Computed values

| crystal | symmetry | functional | remark | result |
|---|---|---|---|---|
| hexagonal K2CdZnBi2 | P-6m2, No. 187 | r2SCAN0 | doubtful: the step to a band edge, which was taken from another method's bands, may not hold here | calculated band-gap energy 0.0 eV |
| Au2CuGe3 | P-3m1 | r2SCAN+D3(BJ) | - | atomic volume 18 Å3/atom |
| trigonal YGe2SbTe5 | P3m1, No. 156 | GLLB-SC | - | electron band mass 0.29 m_e |
| Mn2CoNiSb2 | R3m | DFT-PBE | - | a-axis lattice constant 4.135 angstrom; lattice parameter c 20.35 angstrom; density ρ 7.785 g cm⁻³; mean NN distance 2.525 angstrom; shortest bond length from Ni to its first coordination sphere 2.540 angstrom; longest Ni bond length in the first coordination shell 2.571 angstrom |